First-principles data

Crystal  Space group  System  Theory  Remark  Result
TiNbVN3  C2/m  -  revTPSS  -  average DOS within approximately ±0.4 eV of the Fermi level 0.523 states/eV per atom
Ti5Mo2C3N4  Cm  +3% biaxial strain in the (001) plane  PBEsol  -  average DOS within approximately ±0.4 eV of the Fermi level 0.437 states/eV per atom; average of the two in-plane principal stresses (tension taken as positive) 15.41 GPa
Co2Al13Sn  Amm2  -  LAK  -  average DOS within approximately ±0.4 eV of the Fermi level 0.485 states/eV per atom
RuCuAl2  Cmmm  -1% biaxial strain in the (100) plane  PBEsol  -  average DOS within approximately ±0.4 eV of the Fermi level 0.306 states/eV per atom; total energy per atom referenced to zero strain 1.788 meV/atom; average of the two in-plane principal stresses (tension taken as positive) -2.139 GPa
HfVO4  Pc  at 7.5 GPa  PBEsol  -  average DOS within approximately ±0.4 eV of the Fermi level 0.342 states/eV per atom; spin polarization P close to the Fermi level 96.35 %; largest local magnetic moment (spin contribution) 0.979 Bohr magnetons
HfW2Mo3N6  P-3m1  +2.25% biaxial strain in the (11-20) plane  PBEsol  -  average DOS within approximately ±0.4 eV of the Fermi level 0.424 states/eV per atom; total energy per atom referenced to zero strain 23.17 meV/atom; average of the two in-plane principal stresses (tension taken as positive) 15.96 GPa
Li6In5Al  P3m1  at 10 GPa  revPBE+D3(BJ)  -  average DOS within approximately ±0.4 eV of the Fermi level 0.144 states/eV per atom
TiMn2 Laves phase  -  -  revTPSS  -  average DOS within approximately ±0.4 eV of the Fermi level 1.263 states/eV per atom
NbWV2O8  Cmm2  -1.2% biaxial strain in the (100) plane  PBEsol  -  average DOS within approximately ±0.4 eV of the Fermi level 0.437 states/eV per atom; spin polarization P close to the Fermi level 6.35 %; largest local magnetic moment (spin contribution) 1.278 Bohr magnetons; total energy per atom referenced to zero strain 5.780 meV/atom; average of the two in-plane principal stresses (tension taken as positive) -6.921 GPa
In6Al2N7Sb  Cm  -  RPBE  doubtful  average DOS within approximately ±0.4 eV of the Fermi level 0.095 states/eV per atom
ordered Zr0.25Ti0.75Si  Cmc21  -3% biaxial strain in the (100) plane  PBE  -  average DOS within approximately ±0.4 eV of the Fermi level 0.372 states/eV per atom; total energy per atom referenced to zero strain 25.45 meV/atom; average of the two in-plane principal stresses (tension taken as positive) -9.147 GPa
WNiSi4  C2/m  -  LDA  -  average DOS within approximately ±0.4 eV of the Fermi level 0.292 states/eV per atom